A gain peak (mostly the O-H stretch of OH bonded to Hf; the lower in wavenumber of 2 such) in the infrared difference spectrum (after less before, reacting groups only, field normal to the surface, 20 cm-1 line width) of the step O-HfCl2(OH)* + H2O → O-HfCl(OH)2* + HCl (earlier: HfCl4 binds at O-H and loses Cl as HCl, then H2O replaces the grafted group's Cl with OH, releasing HCl) on (101) surface of α-cristobalite SiO2 with 4.9 Q³ silanols/nm² (supercell cross-section 1.6 nm²) was studied in r2SCAN+rVV10 (remark: not checked against measurements; the product may have lower forms), where its IR intensity gain per cell, expressed as a single line of equal peak height equals 4.2 km/mol.
A gain peak (mostly the symmetric C-H stretch of CH3 bonded to Al) in the infrared difference spectrum (after less before, reacting groups only, field normal to the surface, 20 cm-1 line width) of the step AlMe3 → AlMe2* + Me* on clean Ru(0001) (supercell cross-section 1.0 nm²) was studied in r2SCAN+rVV10 (remark: not checked against measurements; the product may have lower forms), where its IR intensity gain per cell, expressed as a single line of equal peak height equals 6.4 km/mol.
A gain peak (mostly the umbrella of CH3 bonded to Si) in the infrared difference spectrum (after less before, reacting groups only, field normal to the surface, 20 cm-1 line width) of the step SiH3CH3(g) → SiH2CH3* + H* (at two bonded surface atoms (bare Ge and bare Ge)) on H-terminated Ge(110) (apart from the reaction site) (supercell cross-section 1.4 nm²) was studied in r2SCAN+rVV10 (remark: not checked against measurements; the product may have lower forms), where its IR intensity gain per cell, expressed as a single line of equal peak height equals 3.5 km/mol.
Within r2SCAN+rVV10, a gain peak (mostly the O-H stretch of hydrogen-bonded OH bonded to three Al; the lower in wavenumber of 2 such) in the infrared difference spectrum (after less before, reacting groups only, field normal to the surface, 20 cm-1 line width) of the step O-H* + HfCl4 → O-HfCl3* + HCl on hydroxylated α-Al2O3(1-102), with 4.1 terminal OH and 4.1 bridging OH per nm² (1.2 nm² cell) (remark: not checked against measurements; the product may have lower forms) is found to have an IR intensity gain per cell, expressed as a single line of equal peak height of 120 km/mol.
Within r2SCAN+rVV10, a gain peak (mostly the symmetric Ge-H stretch of GeH3 bonded to Si) in the infrared difference spectrum (after less before, reacting groups only, field normal to the surface, 20 cm-1 line width) of the step Ge2H6(g) → GeH3* + GeH3* (at an adatom and the nearest rest atom (bare Si and bare Si)) on clean Si(111)-(2×2) adatom surface (supercell cross-section 1.5 nm²) (remark: not checked against measurements; the product may have lower forms) is found to have an IR intensity gain per cell, expressed as a single line of equal peak height of 76 km/mol.
Within r2SCAN+rVV10, a gain peak (mostly the O-H stretch of OH bonded to Ga and In) in the infrared difference spectrum (after less before, reacting groups only, field normal to the surface, 20 cm-1 line width) of the step O-SiH2(NEt2)* + H2O → O-SiH2(OH)* + HNEt2 (earlier: SiH2(NEt2)2 binds at O-H and loses NEt2 as HNEt2) on a-InGaZnO4 surface at a coverage of 6.9 OH/nm² (supercell cross-section 1.2 nm²) (remark: not checked against measurements; one small patch, and a learned potential made the glass; the product may have lower forms) is found to have an IR intensity gain per cell, expressed as a single line of equal peak height of 17 km/mol.
Within r2SCAN+rVV10, a gain peak (mostly the C-O stretch of O bonded to C and two Mo; the lower in wavenumber of 2 such) in the infrared difference spectrum (after less before, reacting groups only, field normal to the surface, 20 cm-1 line width) of the step CoCp(CO)2 → Co(C5H5)(CO)* + CO* on clean Mo(110) (supercell cross-section 1.1 nm²) (remark: not checked against measurements; the product may have lower forms) is found to have an IR intensity gain per cell, expressed as a single line of equal peak height of 4.6 km/mol.